harmonic transition-state theory on rev-vdW-DF2 run on surface reaction AlH2(CH2CHCH2)_ads → AlH(CH2CHCH2)_ads + H_ads on IrAl(110), Al/Ir termination (remark: this method missed its lab check on barriers; a bond is so stretched that an adsorbate may be little more than its pieces) finished: lg(k_fwd/s⁻¹) at 200 °C = 12.3, lg(k_fwd/s⁻¹) at 300 °C = 12.4, lg(k_fwd/s⁻¹) at 400 °C = 12.6
harmonic transition-state theory on RPBE//rev-vdW-DF2 run on decomposition of surface-bound SiCl3 to surface-bound SiCl2 and chlorine adatom on Rh(111) finished: lg(k_fwd/s⁻¹) at 200 °C = 10.8, lg(k_fwd/s⁻¹) at 300 °C = 11.1, lg(k_fwd/s⁻¹) at 400 °C = 11.2, common logarithm of the rate constant of the back reaction in s⁻¹ per site, at 300 °C and unit coverages = 6.0
harmonic transition-state theory on optB88-vdW//rev-vdW-DF2 run on the reaction CH2CCHCH* → CHCHCCH* + H* on Ru(10-15) (remark: the same calculation in rev-vdW-DF2 missed its lab check on barriers) finished: lg(k_fwd/s⁻¹) at 200 °C = 8.1, lg(k_fwd/s⁻¹) at 300 °C = 9.0, lg(k_fwd/s⁻¹) at 400 °C = 9.6, common logarithm of the rate constant of the back reaction in s⁻¹ per site, at 300 °C and unit coverages = 5.9
harmonic transition-state theory on r²SCAN+rVV10//rev-vdW-DF2 run on the reaction HI* + Cl* → HCl* + I* on Mo(110) (remark: the same calculation in rev-vdW-DF2 missed its lab check on barriers) finished: lg(kf/s⁻¹) at 200 °C, site-normalised, unit coverages = 10.8, lg(kf/s⁻¹) at 300 °C, site-normalised, unit coverages = 11.2, lg(kf/s⁻¹) at 400 °C, site-normalised, unit coverages = 11.4, common logarithm of the rate constant of the back reaction in s⁻¹ per site, at 300 °C and unit coverages = 10.3
harmonic transition-state theory on RPBE//rev-vdW-DF2 run on the reaction Ti(NH2)F4* → Ti(NH)F4* + H* on N/Ti-terminated TiN(100) finished: lg(k_fwd/s⁻¹) at 200 °C = -0.5, lg(k_fwd/s⁻¹) at 300 °C = 1.8, lg(k_fwd/s⁻¹) at 400 °C = 3.5, common logarithm of the rate constant of the back reaction in s⁻¹ per site, at 300 °C and unit coverages = 7.1
harmonic transition-state theory on rev-vdW-DF2 run on Al(CH3)* → Al* + CH3* on Cu(111) (remark: this method missed its lab check on barriers) finished: lg(k_fwd/s⁻¹) at 200 °C = -2.9, lg(k_fwd/s⁻¹) at 300 °C = -0.3, lg(k_fwd/s⁻¹) at 400 °C = 1.6, common logarithm of the rate constant of the back reaction in s⁻¹ per site, at 300 °C and unit coverages = 10.7
harmonic transition-state theory on RPBE//rev-vdW-DF2 run on decomposition of surface-bound CHCHCHCHCHO to surface-bound CHCHCHCHCO and hydrogen adatom on Co(0001) finished: lg(k_fwd/s⁻¹) at 200 °C = 10.3, lg(k_fwd/s⁻¹) at 300 °C = 10.8, lg(k_fwd/s⁻¹) at 400 °C = 11.2, common logarithm of the rate constant of the back reaction in s⁻¹ per site, at 300 °C and unit coverages = 9.1
harmonic transition-state theory on RPBE//rev-vdW-DF2 run on formation of cyclo[C(CHCH2)CHCHCHCH]* and H* from cyclo[C(CHCH3)CHCHCHCH]* on the Si termination of IrSi(011) (lattice constants b < a < c) finished: lg(k_fwd/s⁻¹) at 200 °C = 1.5, lg(k_fwd/s⁻¹) at 300 °C = 3.5, lg(k_fwd/s⁻¹) at 400 °C = 4.9, common logarithm of the rate constant of the back reaction in s⁻¹ per site, at 300 °C and unit coverages = 7.3, log10 of the reaction probability per incident gas molecule at 300 °C = -9.9
harmonic transition-state theory on optB88-vdW//rev-vdW-DF2 run on reaction Ir(EtCp)(cod)* → Ir(EtCp)* + cod* on Ir(111) precovered with 7.4 O per nm², 1.61 nm² cell, cod: 1,5-cyclooctadiene (remark: the same calculation in rev-vdW-DF2 missed its lab check on clean surfaces' barriers; includes a transfer of charge that depends on the cell, and is probably overstated; DFT didn't follow the whole path; may be too fast, as any rise to the separated fragments isn't counted) finished: lg(k_fwd/s⁻¹) at 200 °C = -4.9, lg(k_fwd/s⁻¹) at 300 °C = -1.6, lg(k_fwd/s⁻¹) at 400 °C = 0.7
harmonic transition-state theory on RPBE//rev-vdW-DF2 run on SiFI2* → SiFI* + I* on the Si-terminated NbSi2(10-12) surface (remark: the saddle has no imaginary mode on a rigid slab; the barrier may be too low, as DFT didn't follow the whole path) finished: lg(k_fwd/s⁻¹) at 200 °C = 9.0, lg(k_fwd/s⁻¹) at 300 °C = 9.5, lg(k_fwd/s⁻¹) at 400 °C = 9.9, common logarithm of the rate constant of the back reaction in s⁻¹ per site, at 300 °C and unit coverages = 6.2
harmonic transition-state theory on r²SCAN+rVV10//rev-vdW-DF2 run on AlF2I* → AlFI* + F* on the Al-terminated Al3Ta(110) surface (remark: the same calculation in rev-vdW-DF2 missed its lab check on barriers) finished: lg(k_fwd/s⁻¹) at 200 °C = 4.0, lg(k_fwd/s⁻¹) at 300 °C = 5.6, lg(k_fwd/s⁻¹) at 400 °C = 6.7, common logarithm of the rate constant of the back reaction in s⁻¹ per site, at 300 °C and unit coverages = 12.8, log10 of the reaction probability per incident gas molecule at 300 °C = 0.0
harmonic transition-state theory on r²SCAN+rVV10//rev-vdW-DF2 run on reaction AlH(N(CH3)2)2* → AlH(N(CH3)2)* + N(CH3)2* on Al-terminated γ-TiAl(110) (remark: the same calculation in rev-vdW-DF2 missed its lab check on barriers; the slab's lower magnetic state isn't used) finished: lg(k_fwd/s⁻¹) at 200 °C = 2.3, lg(k_fwd/s⁻¹) at 300 °C = 4.4, lg(k_fwd/s⁻¹) at 400 °C = 5.8, common logarithm of the rate constant of the back reaction in s⁻¹ per site, at 300 °C and unit coverages = 7.1, log10 of the reaction probability per incident gas molecule at 300 °C = 0.0
harmonic transition-state theory on optB88-vdW//rev-vdW-DF2 run on SiBr3CH3* decomposition to SiBr2CH3* + Br* on the Si termination of C49-TiSi2(021) in the a < c < b cell setting (remark: the same calculation in rev-vdW-DF2 missed its lab check on barriers) finished: lg(k_fwd/s⁻¹) at 200 °C = 7.1, lg(k_fwd/s⁻¹) at 300 °C = 8.1, lg(k_fwd/s⁻¹) at 400 °C = 8.7, common logarithm of the rate constant of the back reaction in s⁻¹ per site, at 300 °C and unit coverages = -2.3, log10 of the reaction probability per incident gas molecule at 300 °C = -4.3
harmonic transition-state theory on optB88-vdW//rev-vdW-DF2 run on reaction Al(acac)(CH3)2* → Al(CH3)2* + acac* on Al-terminated RuAl(100), acac: acetylacetonate (remark: the same calculation in rev-vdW-DF2 missed its lab check on barriers; DFT didn't follow the whole path) finished: lg(k_fwd/s⁻¹) at 200 °C = -7.9, lg(k_fwd/s⁻¹) at 300 °C = -3.9, lg(k_fwd/s⁻¹) at 400 °C = -1.1, common logarithm of the rate constant of the back reaction in s⁻¹ per site, at 300 °C and unit coverages = 10.0, log10 of the reaction probability per incident gas molecule at 300 °C = -0.2
harmonic transition-state theory on rev-vdW-DF2 run on *SiH3SiH2 → *SiH3 + *SiH2 on CoSi(100) (Co/Si-terminated, Si precoverage 12.8 nm⁻²), lateral cell area: 1.17 nm² (remark: this method missed its lab check on clean surfaces' barriers) finished: lg(k_fwd/s⁻¹) at 200 °C = 1.5, lg(k_fwd/s⁻¹) at 300 °C = 3.3, lg(k_fwd/s⁻¹) at 400 °C = 4.6, common logarithm of the rate constant of the back reaction in s⁻¹ per site, at 300 °C and unit coverages = 1.8
harmonic transition-state theory on r²SCAN+rVV10//rev-vdW-DF2 run on decomposition SiHCl3* → SiHCl2* + Cl* over MnP-structured RhSi (011), Si termination, axes b < a < c (remark: the same calculation in rev-vdW-DF2 missed its lab check on barriers; the path may rise further; only an estimate, as no saddle converged) finished: lg(k_fwd/s⁻¹) at 200 °C = 10.3, lg(k_fwd/s⁻¹) at 300 °C = 10.7, lg(k_fwd/s⁻¹) at 400 °C = 10.9, common logarithm of the rate constant of the back reaction in s⁻¹ per site, at 300 °C and unit coverages = -2.8, log10 of the reaction probability per incident gas molecule at 300 °C = -0.8
harmonic transition-state theory on r²SCAN+rVV10//rev-vdW-DF2 run on the reaction CH2CN* → CHCN* + H* on W(110) (remark: the same calculation in rev-vdW-DF2 missed its lab check on barriers) finished: lg(k_fwd/s⁻¹) at 200 °C = 6.8, lg(k_fwd/s⁻¹) at 300 °C = 7.9, lg(k_fwd/s⁻¹) at 400 °C = 8.6, common logarithm of the rate constant of the back reaction in s⁻¹ per site, at 300 °C and unit coverages = 3.2
harmonic transition-state theory on r²SCAN+rVV10//rev-vdW-DF2 run on the reaction NH2* + O* → NH* + OH* on Si-terminated hexagonal MoSi2(10-11) (remark: the same calculation in rev-vdW-DF2 missed its lab check on barriers) finished: lg(kf/s⁻¹) at 200 °C, site-normalised, unit coverages = 1.1, lg(kf/s⁻¹) at 300 °C, site-normalised, unit coverages = 3.3, lg(kf/s⁻¹) at 400 °C, site-normalised, unit coverages = 4.9, common logarithm of the rate constant of the back reaction in s⁻¹ per site, at 300 °C and unit coverages = 7.4
harmonic transition-state theory on rev-vdW-DF2 run on CH3F* → CH3* + F* on the Al-terminated θ-CuAl2(001) surface (remark: this method missed its lab check on barriers; a structure isn't fully relaxed) finished: lg(k_fwd/s⁻¹) at 200 °C = 9.3, lg(k_fwd/s⁻¹) at 300 °C = 9.9, lg(k_fwd/s⁻¹) at 400 °C = 10.3, common logarithm of the rate constant of the back reaction in s⁻¹ per site, at 300 °C and unit coverages = -11.6, log10 of the reaction probability per incident gas molecule at 300 °C = -2.7
harmonic transition-state theory on rev-vdW-DF2 run on Al(CH3CH(CH3)O)(C2H5)(ad) dissociation to Al(C2H5)(ad) + CH3CH(CH3)O(ad) over Al3Ti(110) (Al termination) (remark: this method missed its lab check on barriers; the saddle has no imaginary mode on a rigid slab) finished: lg(k_fwd/s⁻¹) at 200 °C = 7.2, lg(k_fwd/s⁻¹) at 300 °C = 8.1, lg(k_fwd/s⁻¹) at 400 °C = 8.8, common logarithm of the rate constant of the back reaction in s⁻¹ per site, at 300 °C and unit coverages = 10.7
harmonic transition-state theory on r²SCAN+rVV10//rev-vdW-DF2 run on splitting of surface-bound Rh(CH3CH(CH2)CH3)(CO)2 into Rh(CO)2 and CH3CH(CH2)CH3 adsorbates on the aluminum/rhodium-terminated (110) face of RhAl (remark: the same calculation in rev-vdW-DF2 missed its lab check on barriers) finished: lg(k_fwd/s⁻¹) at 200 °C = 8.4, lg(k_fwd/s⁻¹) at 300 °C = 9.2, lg(k_fwd/s⁻¹) at 400 °C = 9.8, common logarithm of the rate constant of the back reaction in s⁻¹ per site, at 300 °C and unit coverages = 5.9
harmonic transition-state theory on r²SCAN+rVV10//rev-vdW-DF2 run on reaction Co(CH3C(CH2)CH3)Cl* → CoCl* + CH3C(CH2)CH3* on Al/Co-terminated CoAl(110) (remark: the same calculation in rev-vdW-DF2 missed its lab check on barriers; the energy of spin polarization is rev-vdW-DF2's; the saddle has no imaginary mode on a rigid slab; the program warned about an electronic state; may be too high, as its change with spin is borrowed; the slab's lower magnetic state isn't used) finished: lg(k_fwd/s⁻¹) at 200 °C = 3.6, lg(k_fwd/s⁻¹) at 300 °C = 5.1, lg(k_fwd/s⁻¹) at 400 °C = 6.1
harmonic transition-state theory on r²SCAN+rVV10//rev-vdW-DF2 run on SiCl* + H* → HCl* + Si* on the Si-terminated PtSi(011) surface (b < a < c) (remark: the same calculation in rev-vdW-DF2 missed its lab check on barriers) finished: lg(kf/s⁻¹) at 200 °C, site-normalised, unit coverages = -7.3, lg(kf/s⁻¹) at 300 °C, site-normalised, unit coverages = -3.7, lg(kf/s⁻¹) at 400 °C, site-normalised, unit coverages = -1.1, common logarithm of the rate constant of the back reaction in s⁻¹ per site, at 300 °C and unit coverages = 10.5
harmonic transition-state theory on RPBE//rev-vdW-DF2 run on the reaction Ta((CH3)3CN)(N(CH3)2)2(NH3)* → Ta((CH3)3CN)(N(CH3)2)2(NH2)* + H* on N-terminated ε-TaN(10-11) finished: lg(k_fwd/s⁻¹) at 200 °C = 4.3, lg(k_fwd/s⁻¹) at 300 °C = 5.7, lg(k_fwd/s⁻¹) at 400 °C = 6.8, common logarithm of the rate constant of the back reaction in s⁻¹ per site, at 300 °C and unit coverages = 4.0